Calculated properties

According to RS-DDH, MgZnS2 [P3m1] has a calculated minimum vertical band gap of 4.139 eV.
At the DFT (PBEsol) level, the V-Pd compound VPd₇ [I4/mmm, No. 139] (under uniaxial strain of +2% in the [110] direction, other dimensions fixed) shows a density of electronic states g(E) within roughly 0.2 eV on either side of the Fermi level of 1.033 states/eV per atom, an energy difference ΔE with respect to the unstrained lattice of 5.700 meV per atom and a longitudinal stress in uniaxial tension (+) or compression (−) of 6.169 GPa.
According to DFT (PBEsol), the cadmium tin selenide Cd₄SnSe₅ [I4/mmm, No. 139] (uniaxial strain ε = +1% along [110]) has a wavenumber of the lowest-lying optical phonon at the Brillouin zone centre (negative if imaginary) of 30.81 1/cm.
At the r2SCAN meta-GGA level, the Au-Cu compound AuCu₄ [I4/m, No. 87] shows a density of electronic states g(E) within roughly 0.2 eV on either side of the Fermi level of 0.283 states/eV per atom.